DFT results

Task: estimate the HSE result for Si2Te3Se in I-4.
Answer: calculated minimum direct energy gap 2.49 eV

In the lab, AgInSe2 (I-42d) shows a band gap of 1.18 eV, a band gap of 1.24 eV (chalcopyrite) and a density of 5.81 g/cm³ (chalcopyrite, X-ray).
Task: estimate the HSE06+D3 result for chalcopyrite silver indium diselenide.
Answer: calculated minimum direct energy gap 1.00 eV, bandgap calculated with spin–orbit coupling (SOC) 0.94 eV, crystallographic density Dx 5.87 g/cm³ and energy relative to the most stable decomposition products -18 meV per atom

Task: estimate the HSE result for Cu2SnSeS2 in Cmc21.
Answer: calculated minimum direct energy gap 0.59 eV and bandgap calculated with spin–orbit coupling (SOC) 0.59 eV

Task: estimate the HSE result for BaCu2O4 in Pnma.
Answer: calculated minimum direct energy gap 3.19 eV

Q: What does HSE give for Ag6Mg3P4S16 in Pc?
A: The calculated minimum direct energy gap is 3.20 eV.

Q: What does r²SCANh give for YCd2AsSe2 in P-3m1?
A: The calculated minimum direct energy gap is 0.83 eV, the crystallographic density Dx is 5.45 g/cm³ and the energy relative to the most stable decomposition products is 27 meV per atom.

Task: estimate the HSE result for Tl4MnRu3O14 in R-3m.
Answer: calculated minimum direct energy gap 1.07 eV

Task: estimate the HSE result for RaSi5PN9 in Cm.
Answer: calculated minimum direct energy gap 5.57 eV and bandgap calculated with spin–orbit coupling (SOC) 5.32 eV